amorphous HfO2 surface with 6.7 OH groups per nm² following the reaction MoCl5 → MoCl4* + Cl*, reaction MoCl4* + H2 → MoHCl3* + HCl, supercell area of 1.19 nm² | r2SCAN+rVV10 (remark: not checked against measurements; one patch of a glass that a learned potential made) | energy barrier with respect to the adsorbed state 1.12 eV | ΔETS (vs. separated reactants) 1.06 eV | E(adsorbed products) − E(separated reactants) 0.91 eV | ΔE_rxn (separated reactants → separated products) 1.40 eV | reaction energy including product desorption, relative to the separated reactants, with the surface annealed 1.19 eV | reaction energy for desorption of the gaseous product 0.49 eV
SrZn2Ge2 (space group I4/mmm), r2SCAN structure | r2SCAN + Boltzmann transport with a constant mean free path (remark: not checked against measurements) | three-axis average of the transverse orbital MR at a field-mean free path product of 100 T nm 3.9 % | three-axis average of the transverse orbital MR at a field-mean free path product of 1000 T nm 93 % | longitudinal orbital MR ratio [ρ(B) − ρ(0)]/ρ(0) at Bℓ = 100 T nm, three-axis mean 2.0 % | longitudinal orbital MR ratio [ρ(B) − ρ(0)]/ρ(0) at Bℓ = 1000 T nm, three-axis mean 24 %
a-In-Zn-O (cation ratio In:Zn = 5:1), Zn atom (bonded to 4 O; 2.63 Å from the defect) at interstitial H (charge +1; as a hydroxyl; nearest metals Zn at 2.6 Å, In at 2.7 Å, Zn at 2.8 Å, In at 2.9 Å and In at 3.2 Å) | r²SCAN (remark: such values missed their lab check; a learned potential made the glass) | ⁶⁷Zn quadrupolar coupling constant C_Q -16.1 MHz | electric field gradient asymmetry parameter 0.58
an isolated pair of neutral K and Re atoms, lowest electronic state found, spin-unrestricted | scalar-relativistic r2SCAN | ⟨S²⟩(R = 2.2 Å) 6.08 | ⟨S²⟩(R = 2.4 Å) 6.08 | ⟨S²⟩(R = 2.6 Å) 6.11 | ⟨S²⟩(R = 2.8 Å) 6.15
bare Ru(0001), tricarbonyl(trimethylenemethane)ruthenium adsorbed on a full inhibitor layer of C6H6 (bound by C6H6 → C6H6*; 2.5 per nm²), 1.57 nm² cell, gas at 10 Pa | transition-state theory on r2SCAN+rVV10 (remark: not checked against measurements; with estimated vibrations) | base-10 logarithm of the equilibrium fractional coverage of the intact adsorbate at 250 °C, without reactions -9.3
an O vacancy in amorphous In-Ga oxide (In:Ga = 3:1), 180-atom sample no. 6 | HSE06 (remark: a learned potential made the glass; not checked against measurements; the RPA puts such levels lower in energy) | Ec − E(+2/0), lowest-energy site for each charge state -0.35 eV
Al atom dissolved interstitially in amorphous TeO2, charge state q = +3, electron chemical potential at midgap, average over the cells' most stable sites | r2SCAN+rVV10 on r2SCAN geometries (remark: not checked against measurements; a learned potential made the glass) | E_sol (ref. bulk Al) -5.44 eV | insertion energy relative to an isolated Al atom -9.18 eV
Q³ α-cristobalite SiO2(101) surface (4.9 SiOH nm⁻²), gain peak (mostly the umbrella of CH3 bonded to C) in the infrared difference spectrum (after less before, reacting groups only, field normal to the surface, 20 cm-1 line width) of the step O-H* + Hf(MeCp)2Me(OMe) → O-Hf(MeCp)2(OMe)* + CH4, simulation cell of 1.6 nm² | r2SCAN+rVV10 (remark: such values missed their lab check in r2SCAN+rVV10; the product may have lower forms) | harmonic normal-mode frequency 1402 cm⁻¹
O at an interstitial site in amorphous In-Ga oxide (In:Ga = 1:1 at. ratio), at a site where it rests at charge 0 as a peroxide ion, with O bonded to Ga at 1.92 Å, Ga at 2.08 Å, In at 2.56 Å, and O bonded to Ga at 2.07 Å, In at 2.12 Å | HSE06 (relaxed in HSE06) (remark: a learned potential made the glass; not checked against measurements, and a related check on crystals missed; the RPA puts such levels lower in energy; one site in one model) | charge-state transition level (0/2−) under the CBM 0.74 eV
gaseous AlMe(OH2), name: aqua(methyl)aluminium | binary-encounter-Bethe (BEB) theory on Hartree-Fock orbitals with an ωB97M-V threshold (remark: not checked against measurements) | Maxwellian-averaged ionization rate coefficient at an electron temperature of 2 eV 1.7e-15 m³/s | Maxwellian-averaged ionization rate coefficient at an electron temperature of 3 eV 7.4e-15 m³/s | Maxwellian-averaged ionization rate coefficient at an electron temperature of 5 eV 2.8e-14 m³/s | Maxwellian-averaged ionization rate coefficient at an electron temperature of 10 eV 9.8e-14 m³/s
gaseous Ir(MeCp)(C2H4)2, name: bis(ethylene)(methylcyclopentadienyl)iridium | binary-encounter-Bethe (BEB) theory on Hartree-Fock orbitals with an ωB97M-V threshold (remark: not checked against measurements; Hartree-Fock's electronic state may differ from DFT's) | Maxwellian-averaged ionization rate coefficient at an electron temperature of 2 eV 1.3e-15 m³/s | Maxwellian-averaged ionization rate coefficient at an electron temperature of 3 eV 8.2e-15 m³/s | Maxwellian-averaged ionization rate coefficient at an electron temperature of 5 eV 4.5e-14 m³/s | Maxwellian-averaged ionization rate coefficient at an electron temperature of 10 eV 2.2e-13 m³/s
gas-phase reaction AlCl2(NEtMe) → AlHCl2 + MeN=CHMe | PBE0-D3(BJ) (remark: not checked against measurements) | 298 K reaction enthalpy 169.9 kJ/mol | entropy of reaction at 298 K and 1 bar 166 J/(mol K)